Crystal	Space group	Case	Method	Remark	Result
monoclinic HfO2	P21/c	interstitial Mo, net spin 2 μB at charge +4 and 1 μB at charge +3	r2SCAN	the spin is unsure; an unsure charge correction; the host also self-traps holes; such energies were too low in their lab check	vertical emission energy for radiative hole capture at charge state +3 0.51 eV; optical ionization energy (vertical) for hole detrapping from charge +4 2.08 eV
4H-SiC	-	complex of C-site O and a vacant Si site, C_h–Si_k site pair, total magnetization 1 μ_B (q = +1) and 2 μ_B (q = 0)	HISS	may be a broken-symmetry spin state; such values missed their lab check	vertical emission energy for radiative electron capture at charge state +1 1.86 eV; E_abs for electron photoemission to the conduction band from q = 0 (vertical) 2.54 eV; vertical emission energy for radiative hole capture at charge state 0 1.14 eV; optical ionization energy (vertical) for hole detrapping from charge +1 1.83 eV
Si	-	complex of Al at a substitutional site and Au at a substitutional site, M_tot = 1 μ_B at q = -1, M_tot = 0 μ_B at q = -2	HISS	such values missed their lab check	vertical emission energy for radiative electron capture at charge state -1 0.08 eV; E_abs for electron photoemission to the conduction band from q = -2 (vertical) 0.39 eV; vertical emission energy for radiative hole capture at charge state -2 1.03 eV; optical ionization energy (vertical) for hole detrapping from charge -1 1.34 eV
beta-Si3N4	P63/m	vacant Si site, M_tot = 1 μ_B at q = -1, M_tot = 0 μ_B at q = -2	HSE06	such energies were too low in their lab check	vertical emission energy for radiative electron capture at charge state -1 3.07 eV; E_abs for electron photoemission to the conduction band from q = -2 (vertical) 4.83 eV; vertical emission energy for radiative hole capture at charge state -2 0.93 eV; optical ionization energy (vertical) for hole detrapping from charge -1 2.70 eV
baddeleyite (ZrO2)	-	F at an interstitial site, net spin moment: 1 μB for charge 0, 0 μB for charge -1, metastable defect configuration for charge -1	DD-r2SCAN	such values missed their lab check	vertical emission energy for radiative electron capture at charge state 0 2.02 eV; E_abs for electron photoemission to the conduction band from q = -1 (vertical) 5.47 eV
bixbyite In2O3	Ia-3	O interstitial, M_tot = 1 μ_B at q = +1, M_tot = 0 μ_B at q = 0	r2SCAN	such energies were too low in their lab check	vertical emission energy for radiative electron capture at charge state +1 0.24 eV
C	Fd-3m	Mo at a substitutional site, M_tot = 0 μ_B at q = +2, M_tot = 1 μ_B at q = +1	HISS	such values missed their lab check	vertical emission energy for radiative electron capture at charge state +2 5.10 eV; optical ionization energy (vertical) for hole detrapping from charge +2 0.92 eV
Ga1 In1 O4 Zn1	P2/m	complex of O-site N and a vacant O site, no cation disorder, O site with first shell of 2 Ga + 2 Zn at mean distance 1.99 Å and O site with first shell of 2 Ga + 2 Zn at mean distance 1.99 Å, net spin moment 1 μB in charge state +2 and 0 μB in charge state +1, charge state +2 being a metastable configuration	HISS	the pair isn't bound at some charges; such values missed their lab check	vertical emission energy for radiative electron capture at charge state +2 1.57 eV; E_abs for electron photoemission to the conduction band from q = +1 (vertical) 3.96 eV; vertical emission energy for radiative hole capture at charge state +1 0.08 eV; optical ionization energy (vertical) for hole detrapping from charge +2 2.47 eV